{"compound": "AlN2Sc", "space_group": "No. 166", "method": "PET-MAD-S 1.6 (machine-learned potential)", "E_form [eV atom⁻¹]": -1.8}
{"compound": "Cs4Se2TeS3", "space_group": "Cc", "system": "P1 order with 62% unlike pairs", "method": "PET-MAD-S 1.6 (machine-learned potential)", "remark": "doubtful: a label or description may not fit the structure that was computed", "E_form [eV atom⁻¹]": -1.0}
{"compound": "H2I4LaY", "space_group": "No. 12", "method": "PET-OMat-S+D3(BJ) (machine-learned potential)", "E_form [eV atom⁻¹]": -1.5}
{"compound": "Rb2PdNiH6", "space_group": "P-3m1", "method": "TPSS", "remark": "doubtful: it includes the strain energy of another functional's geometry", "E_form [eV atom⁻¹]": -0.1}
{"compound": "Mg7Se6Te", "space_group": "No. 160", "method": "mBEEF", "remark": "doubtful: it includes the strain energy of another functional's geometry", "E_form [eV atom⁻¹]": -1.3}
{"compound": "RbInAs", "space_group": "C2/m", "method": "r2SCAN meta-GGA", "E_form [eV atom⁻¹]": -0.6}
{"compound": "Pb3Zn3S2Se4", "space_group": "Cm", "method": "DFT (PBEsol)", "E_form [eV atom⁻¹]": -0.5}
{"compound": "BaFKTe", "space_group": "No. 129", "method": "PET-MAD-S 1.6+D3(BJ) (machine-learned potential)", "E_form [eV atom⁻¹]": -2.5}
{"compound": "HfS6TaV", "space_group": "No. 146", "method": "rev-vdW-DF2", "E_form [eV atom⁻¹]": -1.3}
{"compound": "Na2LiMnH6", "space_group": "P-3m1", "method": "PET-OMat-S (machine-learned potential)", "E_form [eV atom⁻¹]": -0.2}
{"compound": "In5MnPt6", "space_group": "Immm", "method": "DFT (PBEsol)", "E_form [eV atom⁻¹]": -0.4}
{"compound": "Ca2CdZnSe4", "space_group": "I-42m", "method": "DFT (PBEsol)", "E_form [eV atom⁻¹]": -1.1}